Calculated properties

PBEsol on r2SCAN geometries predicts that dissolved Ti in dipalladium silicide in #189 (Δμ_i ≤ 0 and vacancy E_f ≥ 0 as the only bounds on the rich limits, no limits from other compounds) (remark: not checked against measurements) has an equilibrium interstitial diffusion activation energy Q in the Pd-rich limit, measured from its lowest-energy site of 4.31 eV and an equilibrium interstitial diffusion activation energy Q in the Si-rich limit, measured from its lowest-energy site of 3.79 eV.

PBEsol on r2SCAN geometries gives dissolved Sn in NiSi2 in Fm-3m (rich limits set by the pure elements or spontaneous vacancies, ignoring other compounds) (remark: not checked against measurements) an equilibrium interstitial diffusion activation energy Q in the Ni-rich limit, measured from its lowest-energy site of 6.31 eV and an equilibrium interstitial diffusion activation energy Q in the Si-rich limit, measured from its lowest-energy site of 5.63 eV.

optB86b-vdW on r2SCAN geometries gives dissolved Ir in RhSi in Pnma (rich limits set by the pure elements or spontaneous vacancies, ignoring other compounds) (remark: not checked against measurements) an equilibrium interstitial diffusion activation energy Q in the Rh-rich limit, measured from its lowest-energy site of 3.85 eV and an equilibrium interstitial diffusion activation energy Q in the Si-rich limit, measured from its lowest-energy site of 5.42 eV.

PBEsol on r2SCAN geometries gives dissolved Ir in hafnium(III) nitride in #225 (Δμ_i ≤ 0 and vacancy E_f ≥ 0 as the only bounds on the rich limits, no limits from other compounds) (remark: not checked against measurements) an equilibrium interstitial diffusion activation energy Q in the Hf-rich limit, measured from its lowest-energy site of 7.14 eV and an equilibrium interstitial diffusion activation energy Q in the N-rich limit, measured from its lowest-energy site of 7.51 eV.